Calculated properties

Pt(CH3)2(CO)2* → Pt(CH3)2(CO)* + CO* on Pt(111) by rev-vdW-DF2 (remark: this method puts whole depositions too far uphill) -> ΔE of reaction with adsorbates at infinite separation -0.30 eV
P-4m2 Si3Ge with 1.9×10²⁰ In atoms/cm³ occupying 0.521% of the Si positions, long-range-ordered alloy, q = 0 dopant with periodic images, nearest neighbors 2 Si and 2 Ge, r2SCAN lattice of the undoped host, site point group mm2, no SOC by r2SCAN (remark: the same calculation in HSE06 missed its lab check; another form is close in energy, and other methods may prefer it) -> optical effective mass along c of the undoped host in the rigid-band approximation at the same hole concentration 0.312 m_e, hole optical effective mass perpendicular to c from the rigid bands of the pristine host at equal carrier density 0.317 m_e
SiH3 adsorbed on Rh(211) precovered with 3.7 Si per nm², 1.07 nm² cell by rev-vdW-DF2 (remark: this method missed its lab check on clean surfaces; an adsorbed state may be short-lived) -> formation energy w.r.t. SiH4(g) + H2(g) -2.43 eV
MeOH adsorbed on a free monolayer of MoSe2, molecularly adsorbed at 0.66 per nm² by r2SCAN+rVV10 -> sum of the net atomic Bader charges over the adsorbate -0.01 e, adsorbate-induced shift of the vacuum level -0.18 eV
OH-terminated anatase TiO2(001) with 4.7 terminal OH groups per nm², reaction O-H* + O-TiF3* → (O)2TiF2* + HF (later ligand exchange; following O-H* + TiF4 → O-TiF3* + HF; the grafted Ti is bonded to one O and one OH of the surface), 1.28 nm² surface cell by ωB97M-V//r2SCAN+rVV10 (remark: r2SCAN+rVV10 missed its lab check on barriers) -> activation energy 0.73 eV, reverse barrier from the adsorbed products 0.29 eV, energetic span of the reaction path, desorption included (largest rise from any state to a later one) 0.78 eV
(101) surface of α-cristobalite SiO2 with 4.9 Q³ silanols/nm², band of the C-C stretch of CH bonded to two C and Ru (mixed with the bend of CH bonded to two C and Ru; scissor of CH2 bonded to C and Ru; one mode per cell) at the reacting site after the step O-H* + Ru(EtCp)(dmpd) → O-Ru(dmpd)* + EtCpH (dmpd = 2,4-dimethylpentadienyl), cell area 1.6 nm² by rev-vdW-DF2 (remark: such values missed their lab check in r2SCAN+rVV10; the product may have lower forms) -> harm. freq. 1469 cm^-1
a bilayer of HfSSe (Se-Hf-S from the bottom) on HfSSe (S-Hf-Se from the bottom) midway between AbC AbC and AbC BcA stacking, sites lettered from the bottom, anions in capitals by HSE06-D3(BJ) on r2SCAN+rVV10 geometries (remark: not checked against measurements; sensitive to the layer spacing, which this method didn't relax) -> relative energy with respect to AbC AbC stacking 40.91 meV per unit cell
monoclinic ZrO2 [P21/c], N on O's site next to N on O's site, charge -1, spin 1/2, on the O site with 4 Zr at a mean 2.21 Å and the O site with 4 Zr at a mean 2.21 Å, about Ci symmetry, nucleus: Zr with 6 O at 2.07 to 2.27 Å and 1 N at 2.27 Å, 2.27 Å from the atom with the most spin, mean of 2 alike by PBEsol on HSE06 geometries (remark: this charge is never the stable one; the isotropic part lacks core polarization) -> anisotropic component (A∥ − A_iso)/2 of the ⁹¹Zr hyperfine tensor -3.18 MHz